[r2SCAN] ScTi2N3 (P-3m1): density = 5.047 g/cm^3, mean nearest-neighbour distance = 2.143 angstrom, cell parameter a = 3.051 angstrom, lattice parameter c = 7.459 angstrom, mean bond length between the Ti site and its 6 nearest neighbours = 2.132 angstrom